DFT results

| crystal | symmetry | theory | remark | total magnetic moment per atom [μ_B/atom] |
|---|---|---|---|---|
| Li2ReI6 | P-31m | rVV10 | not the ground state | 0.33 |